Simulation summary

## O vacancy with added S near the amorphous HfO<sub>2</sub>/amorphous In<sub>2</sub>O<sub>3</sub> interface, 2.4 Å into the amorphous In2O3 from interface 1
HSE results
remark: one site in one model; one charge is only metastable; the glass itself may hold the carrier; includes a wider rearrangement of the stack; its depth differs with its charge; this method missed its lab check
E<sub>t</sub> − E<sub>v</sub> (+4/0), a-In<sub>2</sub>O<sub>3</sub>: 2.12 eV
E<sub>t</sub> − E<sub>v</sub> (+2/+1), a-In<sub>2</sub>O<sub>3</sub>: 2.83 eV